Computed values

crystal, system, method, remark, result
amorphous In-Ga-O with In:Ga = 1:5, "O atom (bonded to 1 In and 3 Ga; 3.40 Å from the defect) at interstitial H (charge -1; as H on metal; nearest metals Ga at 1.7 Å, In at 2.0 Å, Ga at 3.1 Å, Ga at 3.2 Å and Ga at 3.2 Å)", HSE06 on r2SCAN geometries, such values missed their lab check; a learned potential made the glass; usually not the lowest form at this charge; includes a lasting rearrangement of the glass, quadrupole coupling C_Q of ¹⁷O -2.13 MHz
gas-phase dissociation SeH(SMe) → Se(SMe) + H, -, ωB97M-V//ωB97X-D3(BJ), not checked against measurements, bond dissociation energy at 0 K 2.76 eV
one V atom on free-standing pristine monolayer 1H-TaS2, -, r2SCAN+rVV10 on rev-vdW-DF2 geometries, "this method missed its lab check; noisy, as this method makes the sheet falsely magnetic", "binding energy (at its deepest site, against the free atom, positive if bound) 4.54 eV; energy relative to the free atom (at the transition state for passing through) -1.30 eV"
*TiCl4 + *AlCl3 → *AlCl4 + *TiCl3 on Al-terminated Al3Ti(110), -, RPBE//rev-vdW-DF2, this method puts whole depositions too far uphill, reaction energy (each species adsorbed separately) 0.72 eV
clean Mo(110) surface, "Cl atom (in Cl3MoO; bonded to Mo, and to 2 Mo of the surface; one of 2 alike) of the adsorbed product of the step MoOCl4 → MoOCl3* + Cl*, θ = 0.89 nm⁻²", RPBE ΔSCF on r2SCAN+rVV10 geometries, not checked against measurements; the product may have lower forms, "core-level Cl 2p3/2 binding-energy shift (relative to Cl bonded to Mo in gaseous MoOCl4, after adding the adsorbate-free surface's work function) -2.04 eV"
"amorphous multicomponent oxide with In, Ga and Zn cations in a mole ratio of 4:2:3", "In atom (bonded to 5 O; 3.23 Å from the defect) at an O vacancy holding one H (charge +1; as H on metal; the missing O was bonded to 3 In; nearest metals In at 2.1 Å, In at 2.2 Å, In at 2.4 Å, In at 3.1 Å and In at 3.2 Å)", r2SCAN, "such values missed their lab check, which had only other elements; a learned potential made the glass", quadrupole coupling C_Q of ¹¹⁵In -105 MHz; field-gradient asymmetry η 0.49
"biaxially strained H-covered Si(001)-(2×1), ε = +3.0%", "reaction SiH4(g) + H* → SiH3* + H2(g) (exchange with a surface group; the molecule's Si atom gives one of its own H atoms to the leaving group, and takes the surface's) at a surface Si atom, lateral cell area of 2.51 nm²", transition-state theory on HSE06-D3(BJ)//r2SCAN+rVV10, not checked against measurements, "log10 of the rate of crossing the barrier in s⁻¹ (from the gas at 1 Torr, per free site, 400 °C) -10.6; log10 of the rate of crossing the barrier in s⁻¹ (from the gas at 1 Torr, per free site, 600 °C) -7.0; log10 of the rate of crossing the barrier in s⁻¹ (from the gas at 1 Torr, per free site, 800 °C) -4.7; log10 of the rate of crossing the barrier in s⁻¹ (from the gas at 1 Torr, per free site, 1000 °C) -3.1; log10 of the rate constant of crossing the barrier in s⁻¹ (from the adsorbed state, 400 °C) -3.9; log10 of the rate constant of crossing the barrier in s⁻¹ (from the adsorbed state, 600 °C) 0.0"
bare Ru(0001), "reaction Ru(chd)(CO)3 → Ru(chd)(CO)2* + CO* (Ru(chd)(CO)3 = tricarbonyl(1,3-cyclohexadiene)ruthenium) at a full inhibitor layer of trimethoxy(propyl)silane (bound by Si(nPr)(OMe)3 → SiC6H15O3* + ½ H2; 1.9 per nm²), 1.57 nm² cell", r2SCAN+rVV10, "the inhibitors move aside, over an unknown barrier", Bader charge of the reacting C atom at the transition state 0.57 e
"hydroxylated monoclinic HfO2(-111), with 2.3 terminal OH and 2.3 bridging OH per nm²", "reaction O-Hf(NEtMe)3* + H2O → O-Hf(NEtMe)2(OH)* + HNEtMe (co-reactant's ligand exchange; following O-H* + Hf(NEtMe)4 → O-Hf(NEtMe)3* + HNEtMe; the grafted Hf is bonded to two O of the surface), 1.31 nm² cell", HSE06-D3(BJ)//r2SCAN+rVV10, not checked against measurements, "adsorption energy before reaction (negative if bound) -1.23 eV; reaction energy (from the separated reactants to the separated products) -0.63 eV; reaction energy (from the separated reactants to the separated products, at the best site found) -0.84 eV; reaction energy (from the separated reactants to the adsorbed products, before desorption) -0.68 eV; desorption energy of the gaseous product 0.04 eV"
wurtzite AlN with Lu on 8.33% of the cation sites, "(0001) film at -3% biaxial strain, one quasi-random Al44Lu4N48 cell, lowest unconstrained path found for polarization reversal in 48 formula units", r2SCAN+rVV10, -, volume per cation site (at the transition state) 21.30 Å³; c/a ratio (at the transition state) 1.714; calculated band gap (at the transition state) 4.16 eV
(0001)-oriented α-Al2O3 with its surface hydroxylated to 15.3 bridging OH per nm², "B atom (bonded to 3 F, and to O of the surface) of intact adsorbed BF3, θ = 0.73 nm⁻²", r2SCAN+rVV10, -, shortest bond length B-F 1.38 Å; longest bond length B-F 1.40 Å; bond length B-O (to the surface) 1.54 Å; height above the adsorbate-free surface's top heavy atom 1.7 Å
amorphous In-Zn-O with In:Zn = 1:1, "O atom (bonded to 4 In; 3.69 Å from the defect) at an O vacancy holding two H (charge 0; as two H on metals; the missing O was bonded to 3 In and 1 Zn; nearest metals Zn at 1.9 Å, In at 2.1 Å, In at 2.2 Å, In at 2.7 Å and Zn at 3.2 Å)", HSE06 on r2SCAN geometries, such values missed their lab check; a learned potential made the glass, quadrupole coupling C_Q of ¹⁷O 6.30 MHz
"Si-N bond breaking by acid hydrolysis (H3O⁺ in water, Si3N4 cluster model Si(NH2)2F-NHSiH3)", "no further explicit waters, etchant at 1 mol/L, associative path", r2SCAN-D4/SMD//B3LYP-D4, "this method missed its lab check; the change with temperature is unreliable; probably overstates the barrier, as another protonated group would leave first; a lower path may exist; with so few waters the separated reactants lie too high, so the etchant seems too reactive; ωB97M-V's Si-N barriers are far below those from measured etch rates", "log10 of the Eyring rate per bond in s⁻¹ (80 °C, 1 mol/L of etchant) -5.1; log10 of the Eyring rate per bond in s⁻¹ (160 °C, 1 mol/L of etchant) -1.7"
gas-phase ion-pair formation e⁻ + MoCp(CO)2 → MoCp(CO)⁻ + CO⁺ + e⁻, -, ωB97M-V//ωB97X-D3(BJ), not checked against measurements; a ground state's spin is unsure, thermochemical threshold energy at 0 K 15.39 eV
gaseous IrO2(OH)⁺, "doublet, cation of: hydroxodioxoiridium", ωB97X-D3(BJ), -, zero-point energy 0.510 eV; lowest harmonic wavenumber 144 cm-1; highest harmonic wavenumber 3700 cm-1
perovskite cell of 4 SrTiO3 units with 1 of its strontium atoms replaced by barium, "(111) film at 0% biaxial strain, space group Pm, pseudocubic axes a ≤ b ≤ c, single domain at 0 K and fixed strain", r2SCAN+rVV10 with PBEsol's Born charges and ε∞, "this method missed its lab check; for one orientation of the dopants; seems to include a switch that may be irreversible; the cell is polar, so this may be a frozen ferroelectric's response; omits the quantum motion that keeps real SrTiO3 non-polar", "permittivity between fields of ±1 MV/cm (normal to the film) 348; polarization induced by 1 MV/cm (normal to the film, in the stiffer sense) 20.52 μC/cm²; energy density stored at 1 MV/cm (normal to the film, in the stiffer sense) 4.30 J/cm³"
bare Si0.5Ge0.5(100) in the p(2×2) buckled-dimer reconstruction, "reaction SiHCl3 → SiHCl2* + Cl*, slab cell with a surface area of 1.22 nm²", optB88-vdW//r2SCAN+rVV10, not checked against measurements; one random arrangement of the alloy, reaction energy (from the separated reactants to the adsorbed products) -1.95 eV
the aqueous oxidation of the Ge-Si bond of Ge(SiH3)(OH)2-SiH3 (a cluster model of SiGe) by HO2⁻, "1 further explicit water, etchant at 1 mol/L, multistep oxidation", B3LYP-D4/C-PCM, "this method missed its lab check; with so few waters the separated reactants lie too high, so the etchant seems too reactive; ωB97M-V's barriers for Ge and SiGe are far above those from measured etch rates", Gibbs energy rise at 25 °C (between the two points that set ωB97M-V's barrier) 33.4 kJ/mol
third transition state in the aqueous cleavage of the Si-Ge bond of SiH(GeH3)(SiH3)-GeH3 (a cluster model of SiGe) by water, "3 further explicit waters, in pure water, associative path; at this point: 2 H transfers", B3LYP-D4/C-PCM, -, Si-Ge distance (bond to the leaving group) 4.073 Å; magnitude of the imaginary frequency 1290 cm-1
gas-phase negative ion formation via e⁻ + HfCl(OH)2 → Hf(OH)2 + Cl⁻, -, CCSD(T)//ωB97X-D3(BJ), not checked against measurements, thermochemical threshold energy at 0 K 1.45 eV
Mo-substitutional Mn in freestanding ML 2H-MoSe2, -, HSE06, "such sites, shapes and spins missed their lab check", "net spin moment (charge -2) 3 μB; distance from the Mn atom to its nearest neighbour, Se (charge -2) 2.46 Å; Bader charge of the Mn atom (charge -2) 1.05 e"
the gas-phase dissociative ionization e⁻ + WO(OH)2 → WO(OH) + OH⁺ + 2 e⁻, -, ωB97M-V//ωB97X-D3(BJ), not checked against measurements, thermochemical threshold energy at 0 K 18.34 eV
an isolated pair of neutral S and Tl atoms, lowest electronic state found, scalar-relativistic r2SCAN, -, highest occupied orbital energy (0.7 Å apart) -3.57 eV; highest occupied orbital energy (0.8 Å apart) -3.36 eV; highest occupied orbital energy (0.9 Å apart) -3.48 eV; highest occupied orbital energy (1 Å apart) -3.68 eV; highest occupied orbital energy (1.1 Å apart) -3.87 eV; highest occupied orbital energy (1.2 Å apart) -4.06 eV
isolated F⁰–Sc⁰ atom pair, "μ < 0 if Sc is δ−, lowest-energy electronic solution found", scalar-relativistic r2SCAN, -, dipole moment (0.9 Å apart) -2.43 D; dipole moment (1 Å apart) -2.56 D; dipole moment (1.1 Å apart) -2.67 D; dipole moment (1.2 Å apart) -2.09 D; dipole moment (1.3 Å apart) -1.43 D; dipole moment (1.4 Å apart) -0.77 D